Within PET-MAD-S 1.6 (machine-learned potential), tetragonal Ag2HgSiSe4 [I-42m] (under +6.75% shear between [110] and [001]) (remark: without LO-TO splitting) is found to have a maximum zone-center phonon frequency (no LO-TO splitting) of 401 cm-1.

monoclinic ordered Sr0.5Ca0.5SnTe1.5S0.5 [Pm] was studied in PET-OMat-S (machine-learned potential), where its E_form equals -1.0 eV per atom.

orthorhombic Na2BeS2 [Ibam] was studied in optB88-vdW, where its harmonic mean of the directional hole effective masses equals 2.237 m₀.

Within r2SCAN+rVV10, beta-trisilicon tetranitride (+0.5% (0001) biaxial strain) is found to have an energy difference ΔE with respect to the unstrained lattice of 0.884 meV atom⁻¹ and an average in-plane stress (σxx + σyy)/2 (tensile > 0) of 2.972 GPa.